{"compound": "tetragonal Pd5CuAs", "space_group": "P4/mmm", "system": "neutral Pd-on-Cu antisite defect (Pd_Cu), 28-atom cell", "method": "r2SCAN+SOC", "density of states within about 0.4 eV of the Fermi level [states/eV per atom]": 0.571}
{"compound": "hexagonal TiPo", "space_group": "P6_3/mmc", "system": "Hf on the Ti site (Hf_Ti), 5.56% Hf", "method": "r2SCAN meta-GGA", "remark": "doubtful: it relaxed to a cell whose proportions differ from the given one's by over 8%", "density of states within about 0.4 eV of the Fermi level [states/eV per atom]": 1.051}
{"compound": "orthorhombic WPt3", "space_group": "Pmmn", "system": "neutral Pt vacancy (V_Pt) (site 2 of 2), 32-atom cell", "method": "r2SCAN meta-GGA", "density of states within about 0.4 eV of the Fermi level [states/eV per atom]": 0.552}
{"compound": "monoclinic HfTi4NbN6", "space_group": "Pm", "system": "neutral N vacancy (V_N) (next to 1 Nb and 5 Ti), 24-atom cell", "method": "r2SCAN+SOC", "density of states within about 0.4 eV of the Fermi level [states/eV per atom]": 0.412}
{"compound": "rhombohedral GdCuO3", "space_group": "R-3c", "system": "Cd on the Cu site (Cd_Cu), 1 in 8", "method": "DFT (PBEsol)", "density of states within about 0.4 eV of the Fermi level [states/eV per atom]": 0.278, "spin polarisation near the Fermi level [%]": -0.52, "net spin moment of the cell [μB]": 55.65, "largest spin moment on one atom [μB]": 6.861}
{"compound": "trigonal Zr3TiSeTe7", "space_group": "P3m1", "system": "Bi on the Te site (Bi_Te) (site 6 of 7), 1 in 21", "method": "rVV10", "density of states within about 0.4 eV of the Fermi level [states/eV per atom]": 0.514}
{"compound": "tetragonal YMn8Fe4", "space_group": "I4/mmm", "system": "neutral Mn vacancy (V_Mn) (10-fold site), 26-atom cell", "method": "r2SCAN meta-GGA", "density of states within about 0.4 eV of the Fermi level [states/eV per atom]": 0.920, "spin polarisation near the Fermi level [%]": -49.95, "net spin moment of the cell [μB]": 72.9, "largest spin moment on one atom [μB]": 3.821}
{"compound": "rhombohedral In8GaSn6", "space_group": "R-3", "method": "DFT-LDA", "density of states within about 0.4 eV of the Fermi level [states/eV per atom]": 0.454}